crystal	space group	case	method	remark	result
PtNi2Cu3	Cm	(010) surface, 3.9 Å film	HSE03	doubtful	spin polarisation in the vicinity of the Fermi level -3.00 %
N₈RuSc₇	P4/mmm	far pair	DFT-LDA	doubtful: the smearing may have much effect on the result	spin polarisation in the vicinity of the Fermi level -4.53 %; M_tot per cell 0.542 μB; maximum local spin moment 0.164 μB